Computed values

1. bare cubic TaN(100), distorted versus amorphous SiO2 with 4.1 OH per nm², initial uptake of (cyclopentadienyl)tris(dimethylamido)hafnium with no inhibitor, precursor at 10 Pa: transition-state theory on rev-vdW-DF2//r²SCAN+rVV10 (no better than guessing on published processes) (remark: this method missed its lab check on sticking probabilities; first steps on ideal surfaces, not a film's selectivity; one patch of a glass that a learned potential made; the slab has a lower form; this approach missed its lab check on selectivity; uptake on TaN(100) may be too high) log10 of the uptake rate on TaN(100) over that on SiO₂ at 150 °C 0.0, log10 of the uptake rate on TaN(100) over that on SiO₂ at 250 °C 0.0, log10 of the uptake rate on TaN(100) over that on SiO₂ at 350 °C 0.0